Computed values

Within HSE06 on r²SCAN geometries, an O atom (bonded to 3 Zn; 3.89 Å from the defect) at interstitial H (charge -1; as H on metal; nearest metals Zn at 1.6 Å, Zn at 1.7 Å, Zn at 2.9 Å, Zn at 3.1 Å and Ga at 3.2 Å) in amorphous GaZnO_x (Ga/Zn = 1/2) (remark: such values missed their lab check; a learned potential made the glass; usually not the lowest form at this charge) is found to have a quadrupole coupling C_Q of ¹⁷O of 5.04 MHz.
The reaction SiH2Cl2(g) → SiH2Cl* + Cl* (dissociative adsorption; SiH2Cl goes to the Ga atom and Cl to the N atom) at two top atoms that face each other across a trough (bare Ga and bare N) on GaN(10-10) clean surface (lateral cell area of 1.32 nm²) was studied in transition-state theory on RPBE//r²SCAN+rVV10 (remark: r2SCAN+rVV10 missed its lab check on barriers; a lower path may exist), where its log10 of the rate of crossing the barrier in s⁻¹ (from the gas at 1 Torr, per free site, 700 °C) equals -14.0, its log10 of the rate of crossing the barrier in s⁻¹ (from the gas at 1 Torr, per free site, 900 °C) equals -11.3 and its log10 of the rate of crossing the barrier in s⁻¹ (from the gas at 1 Torr, per free site, 1100 °C) equals -9.3.
the gas-phase protolysis Si(CH3)4 + CH3SH → Si(CH3)3(SCH3) + CH4 was studied in PW6B95-D3(BJ)//ωB97X-D3(BJ) (remark: the same calculation in ωB97M-V missed its lab check on activation energies), where its activation enthalpy at 298 K (from separated reactants, singlet path) equals 215.9 kJ/mol.
Within r²SCAN with HSE06 band edges, an Ag-for-Nb substitution (Ag_Nb) in B-diniobium pentoxide (under the most favourable growth conditions for the dopant, Δμ_Ag = 0 eV and Δμ_Nb = -7.36 eV relative to the elemental phases) (remark: an unsure finite-size correction; not checked against measurements) is found to have a formation energy with Fermi level at valence band top (charge +6) of -2.15 eV.
Within DFT (r2SCAN), cleavage on the (101) plane of Ti2N in P42/mnm (anti-rutile-type structure, cut between atomic planes 1.05 Å apart, with Ti outermost on both sides) (remark: not checked against measurements; r2SCAN probably overstates the clean faces' magnetism) is found to have a relaxed work of separation (both faces together, in the 1×1 cell) of 5.10 J/m², a rigid work of separation (both faces together, unrelaxed) of 5.45 J/m², a peak traction (in rigid separation) of 38.4 GPa, an opening at the peak traction of 0.53 Å and a rigid work of separation per broken bond of 2.43 eV.
Within optB88-vdW on rev-vdW-DF2 geometries, an ordered monolayer of the thiol C2H6S (R-SH → RS* + ½ H2, R = ethyl) on Pt(111) (clean surface) (areal density 4.28 nm⁻², 2-molecule supercell) (remark: not checked against measurements; noisy by about 0.05 eV) is found to have a work function of the uncoated surface of 5.99 eV.
Within HSE06 ΔSCF on r²SCAN geometries, the N–S complex (N_C–S_C) in 4H-carborundum (4H polytype, charge +1, on the C site with 4 Si at 1.88 to 1.90 Å and the C site with 4 Si at 1.89 Å, atom: Si with 2 C at 1.85 to 1.86 Å, 1 N at 1.87 Å, 3 Si at 2.40 to 2.58 Å and 1 S at 2.48 Å, 1.9 Å from the defect) (remark: such values missed their lab check; the frozen core may make Si's shifts 10 to 20% too large) is found to have a core-level Si 2p binding-energy shift (relative to the same site in the perfect crystal) of 0.02 eV and a core-level Si 2p binding-energy shift (relative to the mean over Si's sites in the perfect crystal) of 0.00 eV.
N on O's site next to N on O's site in cubic Y2O3 in Ia-3 (charge +1, spin 1/2, about C2 symmetry, nucleus: Y with 5 O at 2.23 to 2.30 Å and 1 N at 2.46 Å, 2.46 Å from the atom with the most spin, mean of 4 alike) was studied in hybrid DFT (HSE06) (remark: the isotropic part lacks core polarization), where its isotropic ⁸⁹Y hyperfine coupling a equals -22.7 MHz and its axial ⁸⁹Y hyperfine coupling b (A∥ = a + 2b) equals -2.56 MHz.
Al on Hf's site next to Ti on Hf's site in monoclinic HfO2 in P21/c (charge 0, spin 1/2, about C1 symmetry, nucleus: O with 1 Ti at 1.89 Å and 2 Hf at 2.12 to 2.21 Å, 2.65 Å from the atom with the most spin) was studied in hybrid DFT (HSE06) (remark: a lower, rearranged state exists), where its principal ¹⁷O hyperfine value (smallest in size) equals -2.04 MHz, its principal ¹⁷O hyperfine value (middle in size) equals -2.46 MHz, its principal ¹⁷O hyperfine value (largest in size) equals -24.6 MHz and its core-polarization part of the isotropic ¹⁷O hyperfine coupling equals 6.26 MHz.
Within DLPNO-CCSD(T)/CBS//B3LYP-D4 plus ωB97M-V/SMD solvation, aqueous hydrolysis of the Si–P bond in the Si(OH)3–PH2 cluster model of P-doped Si (in neat water with 3 additional explicit waters, associative route) (remark: this method missed its lab check) is found to have a Gibbs energy of the reactant complex relative to the separated reactants (25 °C) of 14.4 kJ/mol, a Gibbs energy of the first transition state relative to the separated reactants (Si-O forms, 25 °C) of 58.4 kJ/mol, a Gibbs energy of the first intermediate relative to the separated reactants (adduct, 25 °C) of 54.9 kJ/mol, a Gibbs energy of the second transition state relative to the separated reactants (Si-P breaks and H transfer, 25 °C) of 94.9 kJ/mol, a Gibbs energy of the second intermediate relative to the separated reactants (with the bond broken and a new group on the center, 25 °C) of 67.3 kJ/mol and a Gibbs energy of the third transition state relative to the separated reactants (H transfer, 25 °C) of 75.7 kJ/mol.
An O atom (bonded to 2 In and 1 Ga; to 3 In and 1 Ga without the defect; 1.70 Å from the defect) at interstitial H (charge -1; as a hydroxyl; nearest metals In at 2.6 Å, In at 2.6 Å, In at 2.6 Å, Ga at 2.8 Å and In at 2.9 Å) in amorphous InGaO_x (In/Ga = 2/1) was studied in DFT (r2SCAN) (remark: such values missed their lab check; a learned potential made the glass; it may ionize in a larger cell; metals trap two of the electrons, and in HSE06 such forms are almost never as stable as charge +1), where its quadrupole coupling C_Q of ¹⁷O equals 3.71 MHz and its field-gradient asymmetry η equals 0.45.
a single V adatom on Zn(0001) was studied in r²SCAN+rVV10, where its distance to the nearest Zn atom (at its lowest site) equals 2.39 Å, its height above the clean surface's outermost atom (at its lowest site) equals 1.65 Å, its Bader charge (at its lowest site) equals 0.59 e and its magnitude of its Hirshfeld spin moment (at its lowest site) equals 3.52 μB.
Within RPBE//rev-vdW-DF2, cyclo[CH(SiCl)CHCHCHCH]* → cyclo[CH(Si)CHCHCHCH]* + Cl* on the Si-terminated HfSi(210) surface (b < c < a setting) is found to have an activation barrier from the adsorbed reactant of 0.17 eV.
Within hybrid DFT (HSE06), a P-for-Se substitution (P_Se) in Zn4SeS3 in P-43m (ordered phase of the alloy) is found to have a distance from the P atom to its nearest neighbour, S (charge +1) of 2.22 Å, a displacement of the P atom from the lattice site (charge +1) of 0.87 Å, a distance from the P atom to its nearest neighbour, Zn (charge 0) of 2.33 Å and a displacement of the P atom from the lattice site (charge 0) of 0.03 Å.
The reaction O-H* + GeCl4 → O-GeCl3* + HCl (first ligand exchange) on hydroxylated α-Al2O3(0001) surface with 15.3 nm⁻² of bridging OH (lateral cell size 1.37 nm²) was studied in transition-state theory on rev-vdW-DF2//r²SCAN+rVV10 (remark: r2SCAN+rVV10 missed its lab check on barriers), where its log10 of the rate of crossing the barrier in s⁻¹ (from the gas at 1 Torr, per free site, 100 °C) equals -0.7, its log10 of the rate of crossing the barrier in s⁻¹ (from the gas at 1 Torr, per free site, 200 °C) equals -0.3, its log10 of the rate of crossing the barrier in s⁻¹ (from the gas at 1 Torr, per free site, 300 °C) equals 0.0, its log10 of the rate of crossing the barrier in s⁻¹ (from the gas at 1 Torr, per free site, 400 °C) equals 0.2, its log10 of the rate constant of crossing the barrier in s⁻¹ (from the adsorbed state, 100 °C) equals 5.2 and its log10 of the rate constant of crossing the barrier in s⁻¹ (from the adsorbed state, 200 °C) equals 6.6.
Within G0W0@ωB97X-D3(BJ)//ωB97X-D3(BJ), gaseous SiH2F(NsBu2) (name: (di-sec-butylamino)fluorosilane) is found to have a binding energy of occupied level 13 (counted from the highest, with levels of like energy grouped) of 14.9 eV, a binding energy of occupied level 14 (counted from the highest, with levels of like energy grouped) of 15.3 eV, a binding energy of occupied level 15 (counted from the highest, with levels of like energy grouped) of 15.6 eV, a binding energy of occupied level 16 (counted from the highest, with levels of like energy grouped) of 15.6 eV, a binding energy of occupied level 17 (counted from the highest, with levels of like energy grouped) of 16.0 eV and a binding energy of occupied level 18 (counted from the highest, with levels of like energy grouped) of 16.8 eV.
Within DFT (r2SCAN), Co hopping between interstitial positions in Pd2Si (dipalladium silicide) in P-62m is found to have a Bader charge of Co (in the lowest state) of 0.24 e, a magnetic moment of Co (in the lowest state) of 1.86 μB, a relaxation volume (in the lowest state) of 14.0 Å³, a shortest Co-Si distance (in the lowest state) of 2.36 Å and a shortest Co-Pd distance (in the lowest state) of 2.49 Å.
Within DFT (r2SCAN), a vanadium-for-Hf substitution in HfN (hafnium(III) nitride) in Fm-3m is found to have a Bader charge of V of 1.41 e, a magnetic moment of V of 1.98 μB, a relaxation volume of -3.1 Å³ and a shortest V-N distance of 2.25 Å.
the reaction H2O* → OH* + H* on Si/Ti-terminated Ti5Si3(0001) was studied in rev-vdW-DF2 (remark: not checked against measurements; the program warned about an electronic state), where its reaction energy (each species adsorbed separately) equals -2.82 eV.
vacant O site in amorphous In–Ga–Zn oxide (In:Ga:Zn = 2:1:3) (Fermi level at the conduction band minimum (CBM), statistics over 27 possible electron trap sites) was studied in HISS (remark: a learned potential made the glass; not checked against measurements), where its share of sites whose stable charge is +2 equals 52 % and its share of sites whose stable charge is 0 equals 48 %.
antiparallel bilayer CdI2-type CaBr2, sliding AbC AcB → AbC BaC (site order: bottom to top, uppercase = anion) was studied in r²SCAN+rVV10 (remark: not checked against measurements), where its 2D elastic constant C11 of one layer equals 24.4 N/m and its 2D elastic constant C12 of one layer equals 4.8 N/m.
Within LAK on r²SCAN geometries, an In atom (with a share of the trapped electrons; neighbours O at 2.16, 2.20, 2.22 and 2.22 Å; nearest metal In at 2.87 Å; 2.96 Å from the defect) at an O vacancy holding one H (charge -1; as H on metal; the missing O was bonded to 1 In and 2 Ga; nearest metals Ga at 1.8 Å, In at 2.1 Å, Ga at 2.4 Å, In at 3.0 Å and Ga at 3.6 Å) in amorphous In-Ga oxide (In:Ga = 1:2) (remark: such values missed their lab check, which had only other elements; a learned potential made the glass; it may ionize in a larger cell; metals trap two of the electrons, and in HSE06 such forms are almost never as stable as charge +1) is found to have a quadrupole coupling C_Q of ¹¹⁵In of 216 MHz and a field-gradient asymmetry η of 0.48.
Within DFT-PBEsol, the band of the torsion of OH bonded to Si (one mode per cell) at the reacting site after the step O-HfBr3* + NH3 → O-HfBr2(NH2)* + HBr (earlier: HfBr4 binds at O-H and loses Br as HBr) on Q³ α-cristobalite SiO2(101) surface (4.9 SiOH nm⁻²) (A_cell = 1.6 nm²) (remark: not checked against measurements; another conformer than in r2SCAN+rVV10; the product may have lower forms) is found to have an infrared intensity (per cell, field normal to the surface) of 1.4 km/mol.
oxygen interstitial (O_i) in amorphous InGaZnO4 (site hosting a peroxide (O₂²⁻) unit at defect charge 0, one O lying 1.95 and 2.16 Å from two Ga atoms, the other 1.99 Å from Zn and 2.03 Å from Ga) was studied in DD-PBE0 (remark: a learned potential made the glass; not checked against measurements, and a related check on crystals missed; one site in one model; includes a lasting rearrangement of the glass), where its transition level below conduction band (0/-2) equals 1.02 eV.
Within ωB97M-V//ωB97X-D3(BJ), the gas-phase dissociation Rh(iPr-amd)(C2H4)⁻ → Rh(C2H4)⁻ + iPr-amd (iPr-amd: N,N'-diisopropylacetamidinato) (remark: not checked against measurements; spin-contaminated) is found to have a dissociation energy at 0 K of 3.75 eV.
Within r²SCAN+rVV10, an MFM capacitor at V = 0 (film: Pca21 ZrO2 (001), both electrodes: TiN (111) with Ti termination) (8 cation planes thick, rock-salt TiN strained to fit the film, abrupt single-domain model, polarization counted from cubic fluorite, with 1/2 O added and 1/2 H added for each outermost cation at its top interface, polarized toward the top interface) (remark: the same calculation in HSE06 missed its lab check) is found to have an electron barrier (interface that the polarization points away from) of 0.87 eV, an electron barrier (interface that the polarization points toward) of 0.68 eV, a hole barrier (interface that the polarization points away from) of 3.58 eV and a hole barrier (interface that the polarization points toward) of 3.77 eV.
Within PBE0-D3(BJ)//ωB97X-D3(BJ), the gas-phase dissociative ionization e⁻ + As(NEt2)2(OH) → As(NEt2)2⁺ + OH + 2 e⁻ (remark: not checked against measurements) is found to have a thermochemical threshold energy at 0 K of 9.12 eV.
gaseous AlBr3(py) (name: tribromo(pyridine)aluminium) was studied in binary-encounter-Bethe (BEB) theory on G0W0 levels//ωB97X-D3(BJ) (remark: not checked against measurements), where its total electron-impact ionization cross section at 70 eV equals 28.4 Å², its total electron-impact ionization cross section at 100 eV equals 26.9 Å², its total electron-impact ionization cross section at 200 eV equals 20.5 Å², its total electron-impact ionization cross section at 500 eV equals 11.7 Å² and its total electron-impact ionization cross section at 1000 eV equals 6.99 Å².
Within r²SCAN ΔSCF on r²SCAN+rVV10 geometries, a C atom (bonded to 3 H and C; one of 3 alike) of intact adsorbed tBuNH2 on adsorbate-free Mo (110) facet (surface coverage 0.89 nm⁻²) (remark: not checked against measurements) is found to have a core-level C 1s binding-energy shift (relative to C bonded to 3 H and C in gaseous tBuNH2, after adding the adsorbate-free surface's work function) of -0.77 eV, an initial-state part of the C 1s shift (relative to C bonded to 3 H and C in gaseous tBuNH2, after adding the adsorbate-free surface's work function) of 1.62 eV and a final-state (screening) part of the C 1s shift (relative to C bonded to 3 H and C in gaseous tBuNH2, after adding the adsorbate-free surface's work function) of -2.39 eV.
Within DFT (r2SCAN), an O atom (bonded to 1 In and 2 Zn; 2.66 Å from the defect) at interstitial H (charge -1; as H on metal; nearest metals Zn at 1.7 Å, In at 1.9 Å, Zn at 2.2 Å, Zn at 3.3 Å and In at 3.5 Å) in amorphous InGaZnO_x (In/Ga/Zn molar ratio 5/1/6) (remark: not checked against measurements; a learned potential made the glass; usually not the lowest form at this charge; without the cell's charged background, about 0.2 eV higher per unit of positive charge; with the core hole its sign may differ) is found to have an initial-state O 1s binding-energy shift (relative to its element's mean in the defect-free film) of -0.64 eV and an initial-state O 1s binding-energy shift (relative to the same atom without the defect) of -0.31 eV.
Within ωB97M-V with measured sublimation enthalpies, the reaction Ru(C6H6)(chd)(g) + 6 NH3(g) → Ru(s) + C6H6(g) + 6 HCN(g) + 10 H2(g) (chd: 1,3-cyclohexadiene) (remark: this method missed its lab check) is found to have a reaction enthalpy at 298 K of 9.57 eV.
Within HSE06 on r²SCAN geometries, GaAlAs2:Si (P-4m2, [Si] = 6.8×10²⁰ cm⁻³, 6.25% of Al sites) (long-range-ordered alloy, regularly spaced neutral dopants, constrained to the pristine r2SCAN cell, no SO coupling) (remark: not checked against measurements; the sampled k-points may miss some valleys) is found to have a Fermi level above the conduction band edge (undoped host with as many electrons in jellium) of 0.395 eV.